Computed values

With RPBE//rev-vdW-DF2, we obtain for the reaction Mo(C2H5)Cl3* → MoCl3* + C2H5* on Mo(110) (remark: this method puts whole depositions too far uphill; a bond is so stretched that an adsorbate may be little more than its pieces) a reaction energy with each species adsorbed separately of 0.16 eV.